First-principles data

Compound  Space group  System  Functional  Result
LaAu  Cmcm  -  GGA-PBEsol  cell volume per atom 26.6 A^3/atom
alpha-zirconium  -  +3% biaxial strain in the (10-10) plane  MACE-MPA-0 (machine-learned potential)  strain energy 18.76 meV atom⁻¹; ⟨σ_∥⟩ (tension positive) 4.204 GPa